With DD-PBE0 on HSE06 geometries, we obtain for molybdenum in an interstitial position in baddeleyite-type hafnia (charge +3, spin 1/2, about C1 symmetry, nucleus: O with 1 Mo at 2.04 Å and 4 Hf at 2.13 to 2.50 Å, 2.04 Å from the atom with the most spin) an a_iso(¹⁷O) of -4.62 MHz, an anisotropic ¹⁷O hyperfine coupling constant b (A∥ = a + 2b) of -6.05 MHz, an e²qQ/h for ¹⁷O of -2.90 MHz and a Voronoi spin population of the atom of 0.042 electrons.
Calculations on the gas-phase dissociation IrCp(C4H6) → IrCp + 1,3-C4H6 (ligand: butadiene) with B2GP-PLYP-D3(BJ)//ωB97X-D3(BJ) (remark: not checked against measurements) yield a bond dissociation energy at 0 K of 5.02 eV.
Calculations on an In atom (bonded to 6 O at 2.11 to 2.31 Å) in amorphous In-Ga-Zn oxide (In:Ga:Zn = 10:1:1) (defect-free, quenched sample 1) with r2SCAN (remark: such values missed their lab check, which had only other elements; a learned potential made the glass; the sign means little, as η is near 1) yield a ¹¹⁵In quadrupolar coupling constant C_Q of -121 MHz and an asymmetry parameter of the nuclear quadrupole interaction of 0.98.
With r2SCAN+rVV10, we obtain for Hf-doped SrTiO3 perovskite (1 Hf replacing Ti per 4 f.u.) ((001) film at +2% biaxial strain, space group P1, pseudocubic axes a ≤ b) (remark: not checked against measurements; for one orientation of the dopants; omits the quantum motion that keeps real SrTiO3 non-polar; includes local shifts around the defects) a mean Ti polar displacement ⟨u_a⟩ of 0.108 Å, an avg. Ti polar shift ∥ b of 0.107 Å and a mean Ti polar displacement along the c axis of 0.038 Å.
Calculations on polar orthorhombic (Pca21) HfO2 with Y on 6.25% of the cation sites and compensating vacancies on 1.56% of the O sites ((001) film at -2% biaxial strain, one quasi-random Hf30Y2O63 cell) with r2SCAN+rVV10 yield a mean Born dynamical charge of Y of 3.99 e, a mean Born dynamical charge of Hf of 5.17 e and a mean Born dynamical charge of O of -2.59 e.
Calculations on the etch step *AlCl + *Cl → AlCl2(g) (the Al is an adatom, and takes Cl from the terrace) on RuAl(110) with 6.0 Cl per nm² on its terrace (1.00 nm² cell) with rev-vdW-DF2//r2SCAN+rVV10 (remark: not checked against measurements; its electronic state is in doubt; r2SCAN+rVV10's magnetism here may be an artefact; the open-shell product is less sure) yield a largest cumulative energy rise from any state to a later one on the reaction and desorption pathway of 3.61 eV.
With LAK on r2SCAN geometries, we obtain for an H atom (neighbours Ga at 1.70 Å (which has 4 O), Zn at 1.81 Å (3 O); nearest O at 2.53 and 2.58 Å) at an O vacancy holding one H (charge 0; as H on metal; the missing O was bonded to 2 Ga and 1 Zn; nearest metals Ga at 1.8 Å, Ga at 2.0 Å, Zn at 2.1 Å, Ga at 2.9 Å and Ga at 3.6 Å) in amorphous phase of In-Ga-Zn-O with 1:4:1 cation stoichiometry (remark: not checked against measurements; a learned potential made the glass; it may ionize in a larger cell; this form is never the stable one in HSE06) a ¹H isotropic hyperfine coupling constant of 113 MHz, a weakest principal hyperfine coupling to the hydrogen-1 nucleus of 109 MHz, an intermediate-magnitude principal value of the ¹H hyperfine tensor of 111 MHz and a ¹H HFCC (largest-magnitude principal component) of 119 MHz.
With rev-vdW-DF2//r2SCAN+rVV10, we obtain for the ligand transfer F* + HCl → Cl* + HF, which hands Cl to a top Al atom (originally bonded to 4 F and 2 O) on AlOF (amorphous) (1.39 nm² cell) (remark: r2SCAN+rVV10 missed its lab check on barriers; a higher saddle may lie on the way; one site of one small amorphous model; the barrier may be largely the molecule's release from another site; the saddle may be that of another motion; the starting site has a lower form) an activation energy E_a, referenced to the adsorbed state of 0.89 eV, a transition state energy with respect to the separated reactants of 0.39 eV, an energy barrier of the back reaction from an intermediate of 0.53 eV and a largest cumulative energy rise from any state to a later one on the reaction and desorption pathway of 0.89 eV.
Calculations on the reaction O-SiH(NMe2)2* + H2O2 → O-Si(NMe2)2(OH)* + H2O (oxidant's insertion; following O-H* + SiH(NMe2)3 → O-SiH(NMe2)2* + HNMe2; the grafted Si is bonded to one O of the surface) on α-cristobalite SiO2(101) surface with a single-silanol density of 4.9 nm⁻² (1.63 nm² cell) with transition-state theory on ωB97M-V//r2SCAN+rVV10 with a CCSD(T) cluster correction (remark: not checked against measurements) yield a lg(k/s⁻¹), adsorbed state → TS, at 300 °C of 2.0 and a lg(k/s⁻¹), adsorbed state → TS, at 400 °C of 3.7.
With LAK on r2SCAN geometries, we obtain for GaAs (space group F-43m) doped with 8.1×10²⁰ cm⁻³ Zn occupying 3.7% of the Ga sublattice (periodic array of neutral dopants, at the undoped r2SCAN lattice, no spin-orbit coupling) (remark: not checked against measurements) a penetration of the Fermi level into the valence band of the impurity-free host with as many holes in a uniform negative background of 0.246 eV.
With DD-PBE0 on HSE06 geometries, we obtain for a carbon self-interstitial in 4H-silicon carbide (4H polytype, charge +1, spin 1/2, about C1 symmetry, nucleus: C with 1 C at 1.31 Å and 2 Si at 1.82 to 1.83 Å, part of the defect and with the most spin) an isotropic HFCC for ¹³C of 25.8 MHz, a ¹³C anisotropic hyperfine parameter b (A∥ = a + 2b) of 44.3 MHz and a Voronoi spin population of the atom of 0.416 electrons.
With HSE06, we obtain for magnesium incorporated on the tin sublattice in tetragonal rutile tin dioxide (charge +1, spin 3/2, about Cs symmetry, nucleus: Sn with 6 O at 2.02 to 2.20 Å, 2.2 Å from the atom with the most spin, mean of 2 alike) (remark: a lower, rearranged state exists; the ground state is unsure) a Voronoi spin population of the atom of -0.007 electrons, a net s-electron spin within the atom's projector augmented-wave sphere of -0.003 electrons, a p-orbital spin population in the atom's PAW sphere of -0.007 electrons, an integrated d spin density inside the atomic PAW sphere of -0.003 electrons and a f-orbital spin population in the atom's PAW sphere of 0.001 electrons.
With rev-vdW-DF2, we obtain for CHC(O)CHC* → CCHCO* + CH* on Mo(110) (remark: not checked against measurements) an energy change of the surface reaction, each species adsorbed on its own of -0.55 eV.
With ωB97M-V/SMD//B3LYP-D4, we obtain for Ge–O bond cleavage in Ge(OH)2F-OSiH3 (a cluster model of SiGe oxide) by aqueous OH⁻ (3 further explicit waters, etchant at 1 mol/L, associative path) (remark: this method missed its lab check) an electronic energy ΔE of the prereaction complex referenced to the free reactants of -103.8 kJ/mol, a relative electronic energy of TS1 (Ge–O formation and 2 H transfers, separated reactants taken as zero) of -67.3 kJ/mol, a ΔE_el(separated reactants → intermediate adduct) of -150.6 kJ/mol, an electronic energy ΔE of the second TS (rupture of the Ge–O bond) measured from the separated reactants of -91.1 kJ/mol and an E_elec(PC) rel. to isolated reactants of -134.1 kJ/mol.
With PBEsol ΔSCF on r2SCAN+rVV10 geometries, we obtain for a surface Ni atom (bonded to H and 4 Si; 0.1 Å above the adsorbate-free surface's top heavy atom) beside reacted SiH2I2 (split into SiH2 (on Ni and Si), I (on Ni) and I (on Si)) on bare, unpassivated NiSi(010) (space group No. 62, Pnma setting, b shortest) (coverage 0.89 per nm²) (remark: its lab check passed, but had no case like this; the thin slab distorts; the surface is metastable, as it has a lower form; other products may be lower) a Ni 2p3/2 binding energy shift relative to the substrate peak of -0.72 eV.
Calculations on a single Mo adatom on Mg(0001) with transition-state theory on r2SCAN+rVV10 (remark: this method missed its lab check on barriers; only a scale, as the barrier is under 3 kT) yield a hopping rate per path in the easiest direction at 25 °C of 5.1e+11 s⁻¹, a hopping rate per path in the easiest direction at 100 °C of 6e+11 s⁻¹, a hopping rate per path in the easiest direction at 250 °C of 7.1e+11 s⁻¹ and a hopping rate per path in the easiest direction at 400 °C of 7.8e+11 s⁻¹.
With rev-vdW-DF2, we obtain for an adlayer of CH3C on N-terminated ε-TaN(10-11) (1.12 nm² cell) (remark: not checked against measurements; the surface itself rearranges; at best metastable in rev-vdW-DF2; lies above a mixture of thinner and denser layers in rev-vdW-DF2) an E_f per adsorbate at 8.9 nm⁻² (average, referenced to CH4(g) and H2(g)) of 2.21 eV.
With rev-vdW-DF2//r2SCAN+rVV10, we obtain for the reaction P(SiH3)3(g) + Cl* → P(SiH3)2* + SiH3Cl(g) (exchange with a surface group; the two bonds swap partners) at a surface Si atom on Cl-passivated Si(111) (1.15 nm² cell) (remark: not checked against measurements) an adsorption energy prior to reaction (negative values indicate binding) of -0.36 eV, a net energy change from isolated reactants to isolated products of 0.50 eV, a ΔE (separated reactants → adsorbed products, before desorption) of 0.23 eV and a ΔE for desorption of the volatile product of 0.27 eV.
With rev-vdW-DF2, we obtain for the band of the scissor of NH2 bonded to N and Ru (one mode per cell) at the reacting site after the step N2H4 → NHNH2* + H* (N2H4 dissociates at a bond to H) on adsorbate-free Ru(0001) (1.0 nm² cell) (remark: such values missed their lab check in r2SCAN+rVV10; the product may have lower forms) a ν̃_harm of 1542 1/cm.
Calculations on shear displacement by [010] across the (101) plane in titanium digermanide (Fddd) (between atomic planes 1.03 Å apart, axes b < a < c) with RPBE on r2SCAN geometries (remark: not checked against measurements) yield a γ_us (normal relaxation only) of 1787 mJ/m².
Calculations on an In atom (bonded to 5 O; 3.39 Å from the defect) at an O vacancy (charge 0; the missing O was bonded to 2 In and 1 Ga; nearest metals In at 1.7 Å, In at 1.7 Å, Ga at 2.6 Å, Ga at 3.1 Å and Ga at 3.3 Å) in indium gallium oxide (amorphous, 2 In per 1 Ga) with r2SCAN (remark: not checked against measurements; a learned potential made the glass; it may ionize in a larger cell; with the core hole its sign may differ) yield an initial-state indium 1s core-electron binding energy minus its mean value in the film without defects of -0.41 eV and an initial-state contribution to the In 1s binding energy shift, referenced to the same atom with no defect present of -0.14 eV.
With optB86b-vdW, we obtain for a 5-layer stack of BN in Ab Bc Ca Ab Ba stacking (sites lettered from the bottom, anions in capitals) (remark: not checked against measurements) an interlayer distance between the facing atomic planes of layers 1 and 2 from the bottom of 3.258 Å, an interlayer distance between the facing atomic planes of layers 2 and 3 from the bottom of 3.250 Å, an interlayer distance between the facing atomic planes of layers 3 and 4 from the bottom of 3.251 Å and an interlayer distance between the facing atomic planes of layers 4 and 5 from the bottom of 3.275 Å.
With CCSD(T)//PBE0-D3(BJ), we obtain for the gas-phase reaction RuCp(SiH3)(CO)2 → Ru(SiH3)(CO)2 + Cp (remark: not checked against measurements) an enthalpy of bond dissociation at 298 K of 481.9 kJ/mol.
With scalar-relativistic ωB97M-V, we obtain for an isolated pair of neutral Pd and Bi atoms (lowest electronic state found, relative to the separate atoms) (remark: not checked against measurements; lacks spin-orbit coupling, which matters here) a pair interaction energy at an interatomic distance of 1.2 Å of 138.7 eV, a pair interaction energy at an interatomic distance of 1.3 Å of 90.01 eV, a pair interaction energy at an interatomic distance of 1.4 Å of 57.76 eV, a pair interaction energy at an interatomic distance of 1.5 Å of 36.81 eV, a pair interaction energy at an interatomic distance of 1.6 Å of 23.17 eV and a pair interaction energy at an interatomic distance of 1.8 Å of 8.396 eV.
Calculations on Ti(NH3)Br3* dissociation to Ti(NH2)Br3* + H* on the TiN(100) surface exposing both N and Ti with rev-vdW-DF2 (remark: this method missed its lab check) yield an activation energy from the adsorbed reactant of 0.47 eV.
Calculations on a defect pair of fluorine incorporated on the oxygen sublattice and silicon incorporated on the indium sublattice in bixbyite indium(III) oxide (Ia-3) (charge +2, on the In site with 6 O at 2.13 to 2.23 Å, atom: F with 3 In at 2.16 to 2.23 Å, 4 O at 2.64 to 2.79 Å and 1 Si at 2.80 Å, part of the defect) with r2SCAN yield a net Bader charge on F in the ground state of -0.80 e.
Calculations on Si3Ge (P-4m2) with Al on 6.25% of the Ge sites (7.5×10²⁰ cm⁻³) (ordered alloy, periodic array of neutral dopants, at the undoped r2SCAN lattice, no spin-orbit coupling) with LAK on r2SCAN geometries (remark: the same calculation in HSE06 missed its lab check) yield a hole optical mass from rigid-band filling of the pure host to the same carrier concentration of 0.359 m_0 and an unscreened plasma energy E_p for an equal density of holes in the frozen band structure of the undoped crystal of 1.70 eV.
Calculations on nitrogen incorporated on the oxygen sublattice in rutile germania (P42/mnm) (charge -1, no free-carrier scattering, 1e20 defects/cm³, averaged over directions) with HSE06 (partly with r2SCAN force constants) + T-matrix and Boltzmann transport (remark: the same calculation in r2SCAN missed its lab check on dopants that give free carriers; the defect's scattering is probably a little low) yield a κ_L (300 K, defect IFC perturbation only) of 50.2 W/(m K).
With PW6B95-D3(BJ)//ωB97X-D3(BJ), we obtain for an intermediate of the gas-phase ligand exchange NbF5 + AlH(CH3)2 → NbHF4 + Al(CH3)2F (singlet, with both the old and the new bonds) (remark: not checked against measurements) a H(298 K) − ΣH(free reactants, 298 K) of -136.7 kJ/mol.
Calculations on the gas-phase DEA channel GeH3(CH=CH2) + e⁻ → GeH3⁻ + C2H3 with r2SCAN-D4//ωB97X-D3(BJ) (remark: not checked against measurements) yield a thermodynamic threshold (T = 0 K) of 1.79 eV.
Calculations on an O atom (bonded to 2 In, 1 Ga and 1 Zn; 2.99 Å from the defect) at an O vacancy holding one H (charge -1; as H on metal; the missing O was bonded to 1 In, 1 Ga and 1 Zn; nearest metals Ga at 1.8 Å, Zn at 1.9 Å, In at 2.6 Å, Ga at 2.8 Å and Ga at 3.4 Å) in amorphous InGaZnO4 of low density (5.53 g/cm³) with r2SCAN (remark: not checked against measurements; a learned potential made the glass; metals trap two of the electrons, and in HSE06 such forms are almost never as stable as charge +1; without the cell's charged background, about 0.2 eV higher per unit of positive charge; with the core hole its sign may differ) yield an initial-state oxygen 1s core-electron binding energy minus its mean value in the film without defects of 0.40 eV and an initial-state contribution to the O 1s binding energy shift, referenced to the same atom with no defect present of 0.12 eV.
With LDA, we obtain for TiO2:Ga,P (rutile, 1 Ga_Ti + 1 P_Ti in 8 f.u.) (lowest arrangement found, stress-free, space group P1, the ideal rutile cell's axes a ≤ b) (remark: not checked against measurements; functionals give different space groups) an a-axis lattice constant of 4.526 Å, a lattice parameter b of 4.527 Å, a unit-cell dimension c of 2.878 Å, a formula-unit volume of 29.48 Å3 and a maximum deviation from 90° of the angles between lattice vectors of 1.1 deg.